- NiFe3V2(PO4)6 (P1): r2SCAN+U electron effective mass at 15° from the a axis 9.5 m_0, electron mass 8° off the [01−1] direction 13 m_0, electron mass 10° off the [1−1−1] direction 34 m_0
- I1 Ra2 Sb1 (#166): r2SCAN+rVV10 me* (∥ ab) 0.43 m_0, electron effective mass along the c axis 0.41 m_0